DFT results

r²SCAN predicts that ordered Ta₀.₆Nb₀.₄C in No. 71 ((010) in-plane biaxial strain of +0.75%) has a density of states within about 0.2 eV of the Fermi level of 0.327 states/eV per atom, an energy relative to the unstrained cell of 3.206 meV/atom and a mean in-plane stress, positive in tension of 5.963 GPa.
r²SCAN gives TiAu2Ga in P4/mmm a density of 12.56 g/cm³, a mean distance to the nearest neighbour of 2.815 Å, a lattice constant a of 3.065 Å, a lattice constant c of 7.198 Å and a mean distance from the Ga site to its 12 nearest neighbours of 2.897 Å.
LDA predicts that Na₂AlH₅ in No. 123 ((110) in-plane biaxial strain of +2.4%) has a hole mass (harmonic mean over directions) of 0.818 m_e, a median energy of the optical transitions of 6.528 eV, an energy relative to the unstrained cell of 1.844 meV/atom and a mean in-plane stress, positive in tension of 1.300 GPa.
LDA predicts that Sr₃SnHf₂O₉ in No. 123 (at 1.5 GPa) has a hole mass (harmonic mean over directions) of 1.259 m_e.
LDA predicts that orthorhombic KCN in No. 59 has a shear modulus (Hill average) of 6.99 GPa, a Young's modulus (Hill average) of 18.99 GPa, a Poisson's ratio (Hill average) of 0.358, a longitudinal speed of sound in a polycrystal of 4.215 km/s and a transverse speed of sound in a polycrystal of 1.983 km/s.
GLLB-SC predicts that chalcopyrite ZnGeAs2 in I-42d (+2.4% uniaxial strain along [100]) has a theoretical band gap of 0.30 eV. Experimentally, unstrained ZnGeAs2 (chalcopyrite, I-42d) has a band gap of 1.15 eV (at Γ).
GGA-PBEsol predicts that LuAuAg in No. 107 has a lowest optical phonon at the zone centre (negative if imaginary) of 101.8 cm⁻¹.
HSE predicts that Zr₂InN MAX phase (uniaxial strain ∥ [0001]: +1%) has a volume of 17.4 Å³ per atom.
r²SCAN gives Zr6SnBi2 in P-62m a density of states within about 0.2 eV of the Fermi level of 0.367 states/eV per atom, a shear modulus (Hill average) of 44.45 GPa, a Young's modulus (Hill average) of 117.3 GPa, an elastic constant C11 of 171.8 GPa, an elastic constant C12 of 94.03 GPa and an elastic constant C13 of 73.90 GPa.
GW (G₀W₀@HSE06) gives C₆H₁₀O₆ in No. 5 (at 4 GPa) a theoretical smallest direct gap of 8.100 eV.
r²SCAN gives Gd₆As₂P₃Te in No. 12 an energy of formation of -1.77 eV per atom.
r²SCAN+D3(BJ) gives C₄H₄Br₂HgN₂ in No. 15 (remark: doubtful) a hole mass (harmonic mean over directions) of 0.933 m_e.